With DFT (PBE), we obtain for Ta₂ZnPb (space group Pmmm, No. 47) a DOS within ~0.2 eV of EF of 0.579 states/eV per atom. With DFT-LDA, we obtain for Sr₂IrO₄ (space group I4/mmm, No. 139) a DOS within ~0.2 eV of EF of 0.485 states/eV per atom. Calculations on NbCo₃ (space group Pm3̄m, No. 221) (in the unit cell of NbRu₃) with DFT (PBE) yield a DOS within ~0.2 eV of EF of 1.014 states/eV per atom, an avg. Fermi velocity vF of 2.051 10⁵ m/s, a spin polarisation near the Fermi level of -90.73 % and a largest local spin magnetic moment μ_spin of 0.858 Bohr magnetons. Calculations on Y₂Re₄SiGeC₂ (space group Amm2, No. 38) ((001) plane strained biaxially by -3.6%) with DFT (PBEsol) (remark: doubtful: the average over energy may be far from the value at the Fermi level itself, and can even change the other way) yield a DOS within ~0.2 eV of EF of 0.560 states/eV per atom. With DFT (PBE), we obtain for TaPdGe (space group P-62m) a DOS within ~0.2 eV of EF of 0.821 states/eV per atom. Calculations on Sr₂SnPbO₆ (space group P4/mmm, No. 123) with DFT-LDA (remark: doubtful) yield a DOS within ~0.2 eV of EF of 0.072 states/eV per atom. Calculations on SrPd2As2 (space group P4/nmm) with r2SCAN meta-GGA yield a DOS within ~0.2 eV of EF of 0.469 states/eV per atom. With RPBE, we obtain for face-centered cubic Pt a DOS within ~0.2 eV of EF of 1.762 states/eV per atom and an avg. Fermi velocity vF of 4.360 10⁵ m/s. With DFT (PBEsol), we obtain for ZrTaC₂ (space group R3̄m, No. 166) (under uniaxial strain of +1% in the [0001] direction) a DOS within ~0.2 eV of EF of 0.286 states/eV per atom, an avg. Fermi velocity vF of 7.216 10⁵ m/s, a strain energy of 1.560 meV per atom and a tension-positive uniaxial stress of 4.324 GPa. With r2SCAN meta-GGA, we obtain for WO₂Br (space group P4/mmm, No. 123) a DOS within ~0.2 eV of EF of 0.441 states/eV per atom and an avg. Fermi velocity vF of 5.799 10⁵ m/s. Calculations on HfTa₃C₄ (space group Pm3̄m, No. 221) with DFT (PBE) (remark: doubtful) yield a DOS within ~0.2 eV of EF of 0.287 states/eV per atom. Calculations on PdNi2Si6 (space group I4/mmm) (at 4.5 GPa) with revTPSS yield a DOS within ~0.2 eV of EF of 0.317 states/eV per atom. Calculations on MgPb (space group P6₃/mmc, No. 194) (in the unit cell of PtPb) with DFT (PBE) yield a DOS within ~0.2 eV of EF of 0.452 states/eV per atom and an avg. Fermi velocity vF of 8.473 10⁵ m/s. With WC, we obtain for HfZrNbN3 (space group Imm2) a DOS within ~0.2 eV of EF of 0.333 states/eV per atom. With r2SCAN meta-GGA, we obtain for Y₂GaP₃ (space group P6̄m2, No. 187) (in the unit cell of Sc₂GaP₃) a DOS within ~0.2 eV of EF of 0.315 states/eV per atom. Calculations on VWSSe3 (space group P3m1) (+2% biaxial strain in the (0001) plane) with DFT (PBE) yield a DOS within ~0.2 eV of EF of 0.172 states/eV per atom, a spin polarisation near the Fermi level of -46.75 % and a largest local spin magnetic moment μ_spin of 1.147 Bohr magnetons. Calculations on NiAuCuAl (space group F4̄3m, No. 216) with DFT (PBE) yield a DOS within ~0.2 eV of EF of 0.436 states/eV per atom and an avg. Fermi velocity vF of 7.899 10⁵ m/s. Calculations on Ni4ZnO5 (space group Immm) (-2.25% biaxial strain in the (001) plane, other dimensions held) with DFT (PBEsol) (remark: doubtful) yield a DOS within ~0.2 eV of EF of 0.391 states/eV per atom, a spin polarisation near the Fermi level of -2.76 %, a largest local spin magnetic moment μ_spin of 1.334 Bohr magnetons, a strain energy of -15.59 meV per atom and a mean biaxial stress (tension positive) of -12.48 GPa. With DFT (PBEsol), we obtain for Ti₄C₃N (space group R3̄m, No. 166) ((0001) plane strained biaxially by +2.4%) a DOS within ~0.2 eV of EF of 0.200 states/eV per atom, a strain energy of 20.23 meV per atom and a mean biaxial stress (tension positive) of 13.52 GPa. Calculations on Hf3TiB4 (space group Cmmm) (at 6 GPa) with optB86b-vdW yield a DOS within ~0.2 eV of EF of 0.510 states/eV per atom. With r2SCAN meta-GGA, we obtain for NbW₂Mo₃ (space group Cmm2, No. 35) ((010) plane strained biaxially by -3%) a DOS within ~0.2 eV of EF of 0.475 states/eV per atom, a strain energy of 48.23 meV per atom and a mean biaxial stress (tension positive) of -16.24 GPa. With TPSS, we obtain for PtNi₃Al₄ (space group P4/mmm, No. 123) a DOS within ~0.2 eV of EF of 0.401 states/eV per atom. Calculations on Fe₅Co₄Ni (space group P4/mmm, No. 123) with WC yield a DOS within ~0.2 eV of EF of 0.873 states/eV per atom, a spin polarisation near the Fermi level of -65.84 % and a largest local spin magnetic moment μ_spin of 2.838 Bohr magnetons. With DFT-LDA, we obtain for InBNP (space group P3m1, No. 156) a DOS within ~0.2 eV of EF of 0.349 states/eV per atom. Calculations on CdSe (space group P63/mmc) with DFT (PBEsol) (remark: doubtful) yield a DOS within ~0.2 eV of EF of 0.026 states/eV per atom. Calculations on MnFePt₆ (space group P4/mmm, No. 123) (in the unit cell of MnFeNi₆) with DFT-LDA yield a DOS within ~0.2 eV of EF of 1.117 states/eV per atom and a largest local spin magnetic moment μ_spin of 0.000 Bohr magnetons. Calculations on MgCd₂ (space group Fd3̄m, No. 227) (in the unit cell of MgZn₂) with DFT-LDA yield a DOS within ~0.2 eV of EF of 0.198 states/eV per atom. Calculations on MnPtNi₆ (space group Fm3̄m, No. 225) with DFT (PBEsol) yield a DOS within ~0.2 eV of EF of 1.189 states/eV per atom, a spin polarisation near the Fermi level of -41.18 % and a largest local spin magnetic moment μ_spin of 3.431 Bohr magnetons. With rVV10, we obtain for Cu3Au-type Pt₃Zn a DOS within ~0.2 eV of EF of 1.007 states/eV per atom. With AM05, we obtain for AgCu₂Al₂ (space group R3m, No. 160) a DOS within ~0.2 eV of EF of 0.297 states/eV per atom. With LAK, we obtain for Nb₂CuAl (space group Pmmm, No. 47) a DOS within ~0.2 eV of EF of 0.541 states/eV per atom. With PBE+D3, we obtain for InBAsSb (space group Pmm2) a DOS within ~0.2 eV of EF of 0.418 states/eV per atom and an avg. Fermi velocity vF of 6.533 10⁵ m/s.